Computed values

HSE06, on the structure from r2SCAN+U, of the electrons alone, at long wavelengths predicts that La3BeTiS7 (P6_3) has a RI of 2.541 and a birefringence of 0.079.
hybrid DFT (HSE06) gives Cs2NdIO6 (Fm-3m) (remark: 4f levels left out) a calculated smallest valence-to-conduction band separation at the same k-point of 3.87 eV.
r2SCAN+U gives Cu3GeTa3O11 (R-3c) a calculated density of 8.14 g/cm3 and a formation energy with respect to competing phases of 19 meV per atom.
DFT (r2SCAN) predicts that Cu2MgTe2 (Fdd2) has a calculated density of 5.83 g/cm3, a formation energy with respect to competing phases of 135 meV per atom and a cohesion energy of 3.14 eV atom⁻¹.